DFT results

Ga3AlP4 (space group P-43m), interstitial Ru, an ordered alloy by r2SCAN with HSE06 band edges (remark: a lower state may be missing) => zero-phonon line for electron capture in charge state +1 1.24 eV, reorganization energy for electron capture by the q = +1 defect 0.18 eV, average vibrational quantum for electron capture by a centre of charge +1 31 meV, lower bound on the HR factor for electron capture at charge +1 5.8, classical barrier height E_b for radiationless electron capture at defect charge +1 1.53 eV, PL band width W(300 K) for electron capture by the +1 state 0.24 eV
Zn₃MgSe₄ (space group P4̄3m), interstitial W atom, ordered phase of the alloy by r2SCAN with HSE06 band edges (remark: a lower state may be missing) => ZPL energy for hole capture by the +1 charge state 1.61 eV, d_FC (hole capture, initial charge state +1) 0.35 eV, average phonon energy for hole capture in charge state +1 23 meV, Huang–Rhys factor (lower bound) for hole capture in the +1 charge state 14.9, classical barrier for nonradiative hole capture in charge state +1 1.14 eV, free-to-bound emission linewidth at 300 K (hole capture in charge state +1) 0.33 eV
HfZrO₄ (HZO) (space group P2₁), substitutional Ce impurity at the Hf site, ordered phase of the alloy by r2SCAN with HSE06 band edges (remark: not checked against measurements) => ZPL energy for hole capture by the -1 charge state 3.70 eV, d_FC (hole capture, initial charge state -1) 0.87 eV, average phonon energy for hole capture in charge state -1 74 meV, Huang–Rhys factor (lower bound) for hole capture in the -1 charge state 11.8, classical barrier for nonradiative hole capture in charge state -1 2.29 eV, free-to-bound emission linewidth at 300 K (hole capture in charge state -1) 0.63 eV
zinc blende gallium phosphide (space group F4̄3m), substitutional Rh impurity at the Ga site by r2SCAN with HSE06 band edges => ZPL energy for hole capture by the -1 charge state 1.28 eV, d_FC (hole capture, initial charge state -1) 0.16 eV, average phonon energy for hole capture in charge state -1 30 meV, Huang–Rhys factor (lower bound) for hole capture in the -1 charge state 5.4, classical barrier for nonradiative hole capture in charge state -1 1.95 eV, free-to-bound emission linewidth at 300 K (hole capture in charge state -1) 0.23 eV
Pb₂ZrTiO₆ (PZT 50/50) (space group R3m), substitutional Rh impurity at the Ti site by HSE => zero-phonon line for electron capture in charge state 0 2.93 eV, reorganization energy for electron capture by the q = 0 defect 0.75 eV, average vibrational quantum for electron capture by a centre of charge 0 77 meV, lower bound on the HR factor for electron capture at charge 0 9.7, classical barrier height E_b for radiationless electron capture at defect charge 0 1.60 eV, free-to-bound emission peak (radiative electron capture, initial q = 0) 2.19 eV